Simulation summary

When Ag2AlInS2Te2 (C2) is calculated with PBEsol, the calculated energy band gap is 0.59 eV.